## Y-O bond breaking by H2O in the water-solvated Y(OH)₂(H₂O)-OY(OH)₂(H₂O) cluster model of Y₂O₃, model with 3 extra explicit waters, bond hydrolysis in pure water
r2SCAN-D4/SMD//B3LYP-D4 results
remark: this method missed its lab check; includes the metal's uptake of water; the metal may hold too few waters; forms with a further bridge, which can be much lower, were left out
ΔGRC relative to isolated reactants (T = 25 °C): -50.0 kJ/mol
Gibbs free energy of the product complex relative to the separated reactants at 25 °C: -16.8 kJ/mol

## the aqueous cleavage of the Si-Si bond of SiH2(SiH3)-SiH3 (a cluster model of silicon) by HF, no further explicit waters, etchant at 1 mol/L, direct path with no adduct
DLPNO-CCSD(T)/CBS//B3LYP-D4 plus ωB97M-V/SMD solvation results
remark: this method missed its lab check
ΔGRC relative to isolated reactants (T = 25 °C): 19.4 kJ/mol
Gibbs energy of the transition state relative to the separated reactants (Si-F forms, Si-Si breaks and H transfer, 25 °C): 202.4 kJ/mol
Gibbs free energy of the product complex relative to the separated reactants at 25 °C: -73.0 kJ/mol

## the aqueous cleavage of the Si-N bond of Si(NHSiH3)3-NH2 (a cluster model of silicon nitride) by HO2⁻ (keeping its O-O bond), 3 further explicit waters, etchant at 1 mol/L, associative path
PBE0-D3(BJ)/SMD//B3LYP-D4 results
remark: this method missed its lab check
ΔGRC relative to isolated reactants (T = 25 °C): 5.5 kJ/mol
ΔG‡(TS1) vs. separated reactants (Si–O formation, 25 °C): 50.7 kJ/mol
ΔG of the first intermediate (adduct) vs. separated reactants at 25 °C: 32.0 kJ/mol
Gibbs free energy change from the isolated reactants to the second transition state (hydrogen transfer) at 25 °C: 44.3 kJ/mol
G_rel of intermediate 2 (adduct, 25 °C, reference: reactants at infinite separation): 13.3 kJ/mol
ΔG(isolated reactants → TS3) at 25 °C with the Si-O bond forming in TS3: 55.8 kJ/mol

## the aqueous cleavage of the Ga-P bond of Ga(OH)2(H2O)-PH2 (a cluster model of GaP) by acid hydrolysis with H3O⁺, 1 further explicit water, etchant at 1 mol/L, hydrolysis
DLPNO-CCSD(T)/CBS//B3LYP-D4 plus ωB97M-V/SMD solvation results
remark: this method missed its lab check; includes the metal's uptake of water; the metal may hold too few waters; with so few waters the separated reactants lie too high, so the etchant seems too reactive
ΔGRC relative to isolated reactants (T = 25 °C): -23.2 kJ/mol
free energy of activation for step 1 (hydrogen transfer) relative to the separate reactants at 25 °C: 39.7 kJ/mol
ΔG of INT relative to isolated reactants at 25 °C (bond uncleaved, no new non-water ligand on the metal): -9.2 kJ/mol
Gibbs free energy of the product complex relative to the separated reactants at 25 °C: -12.9 kJ/mol